formula; system; method; peak directionally averaged thermoelectric power factor for holes, predicted by a model fit to full matrix elements [μW/(cm K²)]
zinc-blende GaP; carriers: holes; a model fitted to full electron-phonon transport (PBEsol, on bands fitted to HSE06's, with spin-orbit coupling); 25